First-principles data

r2SCAN predicts that Ag5Au4Zn4 [I4/m] has a principal component of the electric field gradient at the gold site of 4.02 ×10²¹ V/m², a quadrupole asymmetry parameter for gold of 0.21, a magnitude of CQ(Au) of 53.2 MHz and a highest Au NQR frequency of 26.8 MHz.